Computed values

Calculations on interstitial hydrogen in amorphous InGaZnO4 quenched at 270 K/ps (hydrogen forming a hydroxyl on oxygen bound to In, Zn and In at 2.12, 2.17 and 2.37 Å, closest other O 2.2 Å from H, charge state +1) with r2SCAN meta-GGA (remark: a learned potential made the glass; this method's wavenumbers just missed their lab check) yield an O-H stretching vibration wavenumber without anharmonic correction of 3610 cm^-1 and an O–H bond distance of 0.973 angstrom.